Simulation summary

Within CCSD(T)//ωB97X-D3(BJ), the polar dissociation of an isolated SiF(OH) molecule to Si(OH)⁺ and F⁻ by electron impact (remark: not checked against measurements) is found to have a 0 K thermochemical threshold energy of 9.82 eV.
Within r2SCAN+rVV10 on rescaled rev-vdW-DF2 geometries, Mg in place of one Ni atom 3.8 Å below the Si-terminated NiSi2(111) surface (remark: the same calculation in rev-vdW-DF2 missed its lab check on pure metals; metastable, as a structure with a displaced host atom lies lower) is found to have a Mg_Ni defect formation energy (μ_Mg from solid Mg, μ_Ni from ferromagnetic bulk Ni) of 4.43 eV.
loss of one Cl atom from adsorbed Nb(CH3)2Cl2 to the surface, forming Nb(CH3)2Cl* and Cl*, on Si-terminated NbSi2(10-12) was studied in r2SCAN+rVV10//rev-vdW-DF2 (remark: this method puts whole depositions too far uphill; the surface itself rearranges), where its ΔE of reaction with adsorbates at infinite separation equals -0.63 eV.
Within r2SCAN with HSE06 band edges + a polaron self-interaction correction, the point defect Li_Be in wurtzite BeO [P63mc, no. 186] (remark: such peaks were too low in GaN; this method missed its lab check on levels) is found to have a peak emission energy Eem for electron capture at charge 0 (if radiative) of 6.37 eV.
Within DFT-r2SCAN, Er-doped polar orthorhombic ZrO2 (Pca2₁) with Er on 6.25% of cation sites and charge-compensating vacancies on 1.56% of O sites (single-domain (001) epitaxial film at 0% in-plane biaxial strain, single Zr30Er2O63 SQS, 1 ∥ long axis, 3 ∥ polarization defined relative to the fluorite phase) (remark: not checked against measurements) is found to have a second-order elastic constant C11 of 339 GPa, a second-order elastic constant C22 of 374 GPa, a second-order elastic constant C33 of 373 GPa, a second-order elastic constant C23 of 125 GPa, a second-order elastic constant C13 of 105 GPa and a second-order elastic constant C12 of 135 GPa.
La3Pt4 [R-3, no. 148] (at the r2SCAN equilibrium geometry) was studied in r2SCAN + SOC + Boltzmann transport with a constant mean free path (remark: not checked against measurements), where its [ρ(B) − ρ(0)]/ρ(0) (orbital, B ⊥ J, mean of three axes, Bλ = 100 T nm) equals 2.9 %, its [ρ(B) − ρ(0)]/ρ(0) (orbital, B ⊥ J, mean of three axes, Bλ = 1000 T nm) equals 85 %, its orbital Δρ/ρ (B ∥ I, three-axis average, Bℓ = 100 T nm) equals 1.6 % and its orbital Δρ/ρ (B ∥ I, three-axis average, Bℓ = 1000 T nm) equals 34 %.
Within RPBE, the Σ3 (33-1)/(1 1 13)[1-10] asymmetric tilt grain boundary in fcc Cu (remark: not checked against measurements) is found to have a work of separation, W_sep of 2.18 J m-2.
RuSb [Pnma, no. 62] ((111)-oriented single crystal, current in the (111) plane at 90° to [1-10], completely diffuse boundary scattering at the surfaces) was studied in r2SCAN + a Boltzmann size-effect model (remark: not checked against measurements; its bulk resistivity comes from a calculation that missed its lab check), where its electrical resistivity as a 5 nm thin film at 295 K equals 82.8 μΩ cm, its electrical resistivity as a 10 nm thin film at 295 K equals 75.1 μΩ cm and its electrical resistivity as a 20 nm thin film at 295 K equals 71.5 μΩ cm.
Within ωB97M-V//ωB97X-D3(BJ), gaseous Mo(C2H4) (name: (ethylene)molybdenum) (remark: not checked against measurements; spin-contaminated) is found to have an E(neutral) − E(anion) with both at the neutral equilibrium geometry of 0.51 eV.
The point defect P_Si in β-Si3N4 (M_tot = 0 μ_B at q = -1, M_tot = 1 μ_B at q = -2) was studied in DD-r2SCAN + one-dimensional multiphonon theory with HSE06 coupling (remark: it has rearranged away from the named sites; one charge is never the lowest (negative U); from an extrapolated curve; such values missed their lab check badly, and real capture can be far faster), where its electron capture cross section by direct multiphonon emission at 300 K for the defect in charge state -1 equals 1.8e-18 cm².
Within ωB97M-V//ωB97X-D3(BJ), loss of AsH3 from gas-phase MoO2Cl2(AsH3)⁺ to form MoO2Cl2⁺ (remark: not checked against measurements) is found to have an E_diss at 0 K of 2.64 eV.
Within PBEsol on r2SCAN+rVV10 geometries, an anatase TiO2 supercell of 16 formula units with 2 Ti replaced by Bi and 1 O vacancy (space group P-1, lowest-energy configuration sampled, fully relaxed at zero pressure, a ≤ b in the parent anatase frame) (remark: not checked against measurements; the anatase cell is partly reconstructed) is found to have a mean Z*aa(O) of -3.01 e, a mean oxygen dynamical effective charge along the b axis of -3.13 e and an average c-axis Born charge of oxygen of -2.79 e.